Calculations on the Pb_Zr defect in monoclinic ZrO₂ (No. 14) (charge +1, spin 1/2, about C1 symmetry, nucleus: Zr with 7 O at 2.08 to 2.23 Å, 2.08 Å from the atom with the most spin) with HSE06 (remark: the isotropic part is numerically unsure by about 3 MHz; the isotropic part lacks core polarization) yield a principal ⁹¹Zr hyperfine value (smallest in size) of 10.7 MHz, a principal ⁹¹Zr hyperfine value (middle in size) of 12.2 MHz and a principal ⁹¹Zr hyperfine value (largest in size) of 13.3 MHz.
With HSE06, we obtain for the (Al_Zr–Si_Hf) defect complex in HfZrO₄ (No. 7) (polar orthorhombic phase, Hf and Zr in alternate (001) planes, charge 0, spin 1/2, about C1 symmetry, nucleus: Zr with 7 O at 2.03 to 2.33 Å, 3.58 Å from the atom with the most spin) (remark: a lower, rearranged state exists; the isotropic part is numerically unsure by about 3 MHz; the isotropic part lacks core polarization) a principal ⁹¹Zr hyperfine value (smallest in size) of 2.36 MHz, a principal ⁹¹Zr hyperfine value (middle in size) of 2.90 MHz and a principal ⁹¹Zr hyperfine value (largest in size) of 3.19 MHz.